DFT results

Q: What does r²SCAN give for the (001) facet of SnNb$_{2}$ [I4/mmm] (thickness t = 9.1 Å)?
A: The N(E) within ~0.2 eV of E$_{F}$ is 0.884 states/eV per atom.

Q: What does HSE give for a (110) thin film of Au$_{2}$Nb$_{3}$ (thickness t ≈ 10 Å)?
A: The N(E) within ~0.2 eV of E$_{F}$ is 0.532 states/eV per atom.